r²SCAN on HSE06 geometries gives the Ga–F complex (Ga$_{Zr}$–F$_{i}$) in monoclinic ZrO$_2$ (charge -1, spin 1/2, about C1 symmetry, nucleus: O with 3 Zr at 2.05 to 2.11 Å, 4.59 Å from the atom with the most spin) (remark: this charge is never the stable one; in a test radical the isotropic part was over 25% off the all-electron value) an isotropic part of the ¹⁷O hyperfine tensor of -5.96 MHz and a uniaxial hyperfine constant b of the oxygen-17 nucleus (A∥ = a + 2b) of -3.78 MHz.
r²SCAN on HSE06 geometries gives W replacing Hf in o-HfO$_2$ (Pca2$_1$, No. 29) (charge 0, spin 1, about C1 symmetry, nucleus: O with 1 W at 2.04 Å and 2 Hf at 2.13 to 2.14 Å, 2.04 Å from the atom with the most spin) (remark: the electron may be partly the host's own; in a test radical the isotropic part was over 25% off the all-electron value) an isotropic part of the ¹⁷O hyperfine tensor of -2.34 MHz and a uniaxial hyperfine constant b of the oxygen-17 nucleus (A∥ = a + 2b) of 2.15 MHz.
r²SCAN on HSE06 geometries gives the Mg–N complex (Mg$_{Al}$–N$_{O}$) in α-Al$_2$O$_3$ (R-3c, No. 167) (charge -1, spin 1/2, about C1 symmetry, nucleus: O with 4 Al at 1.85 to 1.97 Å, 2.66 Å from the atom with the most spin) (remark: in a test radical the isotropic part was over 25% off the all-electron value) an isotropic part of the ¹⁷O hyperfine tensor of -13.2 MHz and a uniaxial hyperfine constant b of the oxygen-17 nucleus (A∥ = a + 2b) of -5.17 MHz.
PBEsol on HSE06 geometries predicts that Rh replacing Ga in beta-Ga$_2$O$_3$ (charge +1, spin 1/2, on the Ga site with 6 O at a mean 2.00 Å, about Cs symmetry, nucleus: O with 3 Ga at 1.90 to 2.13 Å and 1 Rh at 1.98 Å, 1.98 Å from the atom with the most spin) has an isotropic part of the ¹⁷O hyperfine tensor of -1.28 MHz, a uniaxial hyperfine constant b of the oxygen-17 nucleus (A∥ = a + 2b) of -4.68 MHz and a Voronoi spin population of the atom of 0.025 electrons.